DFT results

r2SCAN+rVV10 gives an In2Se3-tet/tin monosulfide van der Waals heterostructure an interlayer binding energy per unit area of 15.1 meV/Å², a d_int of 3.40 angstrom and an interfacial dipole of -0.00476 eV.

r2SCAN+rVV10 gives a platinum diselenide/PtSTe van der Waals heterostructure an interlayer binding energy per unit area of 15.3 meV/Å², a d_int of 3.62 angstrom and an interfacial dipole of 0.260 eV.